DFT results

optB88-vdW//r2SCAN+rVV10 predicts that the reaction HfI4 → HfI3* + I* at a full inhibitor layer of butylphosphonic acid (bound by BuPO3H2 → PC4H10O3* + ½ H2; 5.4 per nm²), less one molecule per cell, on bare Cu(111) (1.48 nm² cell) (remark: not checked against measurements; a lower path may exist; from a constrained structure, not a true saddle; the inhibitors move aside, over an unknown barrier; the reference layer relaxed to a lower form; the top may be a constrained point on the way into the layer) has a transition-state energy (relative to the separated reactants) of 1.87 eV and a shift of the transition-state energy by the inhibitor (inhibited less uninhibited surface, each at its best site) of 3.83 eV.